Simulation summary

Q: What does DFT-r2SCAN give for tetragonal intermetallic PrAu4Zn2 (I4/mmm) (remark: 4f moments left out)?
A: The net moment is 0.00 μB per atom.

Task: estimate the DFT-r2SCAN result for Cu6S5 (P-3m1).
Answer: net moment 0.11 μB per atom

Task: estimate the r2SCAN+rVV10 result for monoclinic lead gallium niobium oxide Pb2GaNbO6 (Cm).
Answer: net moment 0.00 μB per atom

Q: What does r2SCAN+D4 give for trigonal Se2Cl4O3 (P3)?
A: The net moment is 0.00 μB per atom.

Task: estimate the DFT-PBE result for TlFeCl4 (I41/a).
Answer: net moment 0.00 μB per atom

Q: What does r2SCAN+U give for orthorhombic cesium chromium oxide CsCrO2 (Pna2_1)?
A: The net moment is 0.75 μB per atom.

Q: What does DFT-r2SCAN give for rhombohedral barium rhenium oxide Ba3Re2O9 (R-3m) (remark: the magnetic order is undecided)?
A: The net moment is 0.14 μB per atom.

Q: What does DFT-r2SCAN give for tetragonal manganese ruthenium phosphide Mn2RuP2 (P4_2/nmc)?
A: The net moment is 1.19 μB per atom.

Task: estimate the DFT-r2SCAN result for trigonal PON (P3_2).
Answer: net moment 0.00 μB per atom

Q: What does DFT-r2SCAN give for LaZr2Zn6 (P6/mmm) (remark: the magnetic order is undecided)?
A: The net moment is 0.10 μB per atom.

Q: What does r2SCAN+U give for Cs2PbMnF6 (P63/mmc)?
A: The net moment is 0.00 μB per atom.

Q: What does DFT-r2SCAN give for monoclinic LaCBr (C2/m)?
A: The net moment is 0.00 μB per atom.

Task: estimate the DFT-r2SCAN result for tetragonal lithium iron copper arsenide LiFe2CuAs2 (P4/nmm) (remark: the magnetic order is undecided).
Answer: net moment 0.86 μB per atom

Task: estimate the DFT-PBE result for orthorhombic barium nickel iron fluoride BaNiFeF7 (Imma).
Answer: net moment 0.30 μB per atom

Q: What does DFT-r2SCAN give for NpNiGa5 (P4/mmm)?
A: The net moment is 0.00 μB per atom.

Q: What does r2SCAN+D4 give for tetragonal zirconium titanium telluride ZrTiTe (P4/nmm)?
A: The net moment is 0.00 μB per atom.